Calculated properties

HfO2 (amorphous, 6.7 surface OH per nm²), surface O atom (bonded to H and Hf, and to Hf of the adsorbate; accepting an H bond from O; 2.1 Å below the adsorbate-free surface's top heavy atom) beside the adsorbed product of the step O-Hf(NMe2)3* + H2O → O-Hf(NMe2)2(OH)* + HNMe2 (earlier: Hf(NMe2)4 binds at O-H and loses NMe2 as HNMe2), coverage 0.84 per nm² by r2SCAN+rVV10 (remark: one small patch, and a learned potential made the glass; the product may have lower forms) => bond length O-H 0.97 Å, bond length O-Hf 2.27 Å, bond length O-Hf (to the adsorbate) 2.18 Å, hydrogen-bond length from H to its acceptor (accepted from O) 1.83 Å